Computed values

We ran DFT-LDA on orthorhombic MnNi intermetallic (Amm2, No. 38) and found that its maximum site-projected spin moment is 2.280 μB. We ran DFT (PBE) on Tb2NiB10 (Pbam) and found that its volume per atom is 9.8 Å3/atom. When monoclinic LaTaO4 (lanthanum tantalum oxide) (P2/c, No. 13) (under uniaxial strain of +1% in the [001] direction) is calculated with r2SCAN+rVV10, the calculated energy gap is 4.44 eV. We ran MACE-MPA-0 (machine-learned potential) on tetragonal NiCuAl intermetallic (I-4m2, No. 119) and found that its elastic stiffness coefficient c11 is 113.3 GPa, its elastic stiffness coefficient c12 is 92.93 GPa, its elastic stiffness coefficient c13 is 102.7 GPa, its elastic stiffness coefficient c33 is 106.8 GPa and its elastic stiffness coefficient c44 is 1.75 GPa.